Simulation summary

HSE06 on r2SCAN geometries (VASP) predicts that nitrogen replacing phosphorus at the intrinsic stacking fault on the (111) plane in indium(III) phosphide [F4̄3m] (defect charge of 0) (remark: not checked against measurements) has an E_seg at the site nearest the fault plane, negative for binding of -0.007 eV and a minimum segregation energy among sites near the fault, negative if attractive of -0.013 eV. PBEsol on r2SCAN geometries gives Te_As at the (110) APB in indium(III) arsenide [F4̄3m] (laterally displaced from the ideal structure, net charge +1 e (e > 0)) (remark: not checked against measurements) an E_seg at the site nearest the fault plane, negative for binding of 0.238 eV and a minimum segregation energy among sites near the fault, negative if attractive of -0.001 eV. r2SCAN meta-GGA gives chromium on the molybdenum sublattice at the (110) stacking fault in molybdenum disilicide [I4/mmm] (one half-crystal displaced by 1/4[11̄1] relative to the other) (remark: not checked against measurements) an E_seg at the site nearest the fault plane, negative for binding of -0.122 eV. r2SCAN meta-GGA gives scandium on a cadmium site at a coherent twin boundary (CTB) on (111) in cadmium telluride [F4̄3m] (rotation-type twin, total supercell charge +1) (remark: not checked against measurements) a dopant segregation energy at the site closest to the fault plane, taken from the side of the polar fault with the lower dopant energy, negative values meaning segregation is favored of -0.012 eV. r2SCAN (VASP) gives silver replacing ruthenium at the intrinsic stacking fault on the (111) plane in ruthenium metal [Fm3̄m] (remark: not checked against measurements; the reference site may not be converged) an E_seg at the site nearest the fault plane, negative for binding of 0.616 eV and a minimum segregation energy among sites near the fault, negative if attractive of -0.084 eV. RPBE on r2SCAN geometries gives Pt_W at the unstable stacking fault along the 1/2[111̄] slip path on (112) in tungsten [Im3̄m] (remark: not checked against measurements) an E_seg at the site nearest the fault plane, negative for binding of -1.409 eV. PBEsol on r2SCAN geometries gives Ga_Cu at the unstable stacking fault along the 1/2[11̄0] slip path on (110) in copper [Fm3̄m] (remark: not checked against measurements) an E_seg at the site nearest the fault plane, negative for binding of -0.120 eV. PBEsol on rescaled r2SCAN geometries (VASP) gives vanadium replacing silicon at the intrinsic stacking fault on the (111) plane in silicon carbide [F4̄3m] (defect charge of +1) (remark: not checked against measurements; uncertain by about 0.01 eV from the potential step across the fault) a dopant segregation energy at the site closest to the fault plane, taken from the side of the polar fault with the lower dopant energy, negative values meaning segregation is favored of 0.158 eV and a dopant segregation energy at the most favorable site near the fault, taken from the side of the polar fault with the lower dopant energy, negative values meaning segregation is favored of 0.056 eV. PBEsol on rescaled r2SCAN geometries (VASP) gives interstitial Au at the extrinsic stacking fault on (111) in Si [Fd-3m] (charge +1) (remark: not checked against measurements) a ΔE_seg (most stable site in or adjacent to the fault, < 0 if bound) of -0.133 eV. RPBE on r2SCAN geometries gives oxygen on the silicon sublattice at the (0001) stacking fault in tantalum disilicide [P6₂22] (one half-crystal displaced by 1/6[21̄1̄0] relative to the other) (remark: not checked against measurements; a lower structure may be missing) an E_seg at the site nearest the fault plane, negative for binding of -0.014 eV and a minimum segregation energy among sites near the fault, negative if attractive of -0.223 eV. r2SCAN meta-GGA predicts that H interstitial at the (112) CTB in tantalum metal [Im3̄m] (laterally displaced from the ideal structure) (remark: not checked against measurements) has a defect–fault interaction energy at the energetically preferred fault site, negative if attractive of 0.039 eV and a minimum segregation energy among sites near the fault, negative if attractive of 0.038 eV. r2SCAN meta-GGA predicts that Ge_Al at the (110) APB in nickel monoaluminide [Pm3̄m] (shift vector 1/2[11̄1], laterally offset from the ideal fault structure) (remark: not checked against measurements) has an E_seg at the site nearest the fault plane, negative for binding of -0.306 eV. r2SCAN (VASP) predicts that tin replacing gallium at the intrinsic stacking fault on the (111) plane in gallium(III) arsenide [F4̄3m] (defect charge of +1) (remark: not checked against measurements; uncertain by about 0.005 eV from the potential step across the fault) has a dopant segregation energy at the site closest to the fault plane, taken from the side of the polar fault with the lower dopant energy, negative values meaning segregation is favored of -0.037 eV. r2SCAN meta-GGA predicts that a Mo vacancy at the coherent (112) twin boundary in molybdenum [Im3̄m] (remark: not checked against measurements; the reference site may not be converged) has an E_seg at the site nearest the fault plane, negative for binding of 0.144 eV and a minimum segregation energy among sites near the fault, negative if attractive of -0.416 eV. HSE06 on r2SCAN geometries (VASP) predicts that bismuth replacing phosphorus at the intrinsic stacking fault on the (111) plane in aluminium phosphide [F4̄3m] (defect charge of 0) (remark: not checked against measurements) has an E_seg at the site nearest the fault plane, negative for binding of -0.026 eV. RPBE on r2SCAN geometries gives chromium replacing gold at the intrinsic stacking fault on the (111) plane in gold [Fm3̄m] (remark: not checked against measurements) an E_seg at the site nearest the fault plane, negative for binding of 0.032 eV and a minimum segregation energy among sites near the fault, negative if attractive of 0.001 eV. r2SCAN meta-GGA predicts that Fe on Sc's site at the coherent twin boundary on (111) in Al3Sc [Pm-3m] (remark: not checked against measurements; the reference site may not be converged) has an E_seg at the site nearest the fault plane, negative for binding of 0.053 eV, a minimum segregation energy among sites near the fault, negative if attractive of -0.154 eV and a change in fault energy per 1% of sites, estimated for a dilute random solid solution of -0.6 mJ/m². r2SCAN+rVV10 on rescaled rev-vdW-DF2 geometries gives the N-terminated (101̄1) surface of epsilon-phase TaN containing one O-on-Ta point defect at a depth of 0.6 Å (off-site relaxation of O) (remark: the same calculation in rev-vdW-DF2 missed its lab check on pure metals; metastable, as the impurity lies over 1 eV lower away from the site; reference state: metastable, as a structure with a displaced host atom lies over 1 eV lower) a segregation energy ΔE_seg referenced to a like site 3.7 Å beneath the surface (negative values favour this site) of -2.64 eV. r2SCAN meta-GGA predicts that H interstitial at the (111) CTB in carbon [Fd3̄m] (defect charge of +1) (remark: not checked against measurements) has a defect–fault interaction energy at the energetically preferred fault site, negative if attractive of -0.255 eV. PBEsol on r2SCAN geometries gives Ru on Ir's site at the intrinsic stacking fault on (111) in Ir [Fm-3m] (remark: not checked against measurements) an E_seg at the site nearest the fault plane, negative for binding of -0.074 eV. r2SCAN meta-GGA predicts that phosphorus replacing antimony at the intrinsic stacking fault on the (111) plane in gallium antimonide [F4̄3m] (defect charge of 0) (remark: not checked against measurements) has an E_seg at the site nearest the fault plane, negative for binding of 0.028 eV, a minimum segregation energy among sites near the fault, negative if attractive of 0.003 eV and a change in fault energy per 1% of sites, estimated for a dilute random solid solution of -0.2 mJ/m². PBEsol on r2SCAN geometries gives arsenic replacing boron at the intrinsic stacking fault on the (111) plane in boron nitride [F4̄3m] (defect charge of 0) (remark: not checked against measurements; a lower structure may be missing) an E_seg at the site nearest the fault plane, negative for binding of -0.196 eV. PBEsol on rescaled r2SCAN geometries (VASP) gives interstitial Ar at the intrinsic stacking fault on (111) in Ge [Fd-3m] (charge 0) (remark: not checked against measurements) a defect–fault interaction energy at the energetically preferred fault site, negative if attractive of -1.275 eV. HSE06 on r2SCAN geometries gives Sb on S's site at the I2 stacking fault on (0001) in CdS [P63mc] (charge -1) (remark: not checked against measurements) a dopant segregation energy at the site closest to the fault plane, taken from the side of the polar fault with the lower dopant energy, negative values meaning segregation is favored of 0.004 eV and a dopant segregation energy at the most favorable site near the fault, taken from the side of the polar fault with the lower dopant energy, negative values meaning segregation is favored of -0.015 eV.